Computed values

## α-cristobalite SiO2(101) with 4.9 single silanols per nm², etch step (*O)3SiF + Cl2(g) → (*O)2SiClF + *OCl (Cl2 breaking the Si-O back bond), 1.63 nm² cell
RPBE//r2SCAN+rVV10 results
remark: r2SCAN+rVV10 missed its lab check on barriers; a lower path may exist
activation energy from the adsorbed state: 3.65 eV
ΔE$_{TS}$ vs. isolated reactants: 3.73 eV
backward barrier: 0.94 eV
effective barrier (largest energy rise from an earlier to a later state along the pathway): 3.73 eV